1. orthorhombic Sr10Ce2Cu3O6N6 (space group Immm): r2SCAN surface energy of the lowest termination of the easiest face 0.56 J/m²
2. tetragonal La2GaN2 (space group P4/nmm): r2SCAN surface energy of the lowest termination of the easiest face 0.60 J/m², work function of the lowest termination of the easiest face 1.99 eV
3. monoclinic W2Ni7Pd (space group C2/m), element: Pd: r2SCAN surface energy of the lowest termination of the easiest face 2.06 J/m², work function of the lowest termination of the easiest face 4.95 eV, share of Pd in the easiest face as seen from above 42 %
4. monoclinic CsSc10Te12 (space group P2/m): r²SCAN+rVV10 surface energy of the lowest termination of the easiest face 0.23 J/m², work function of the lowest termination of the easiest face 1.17 eV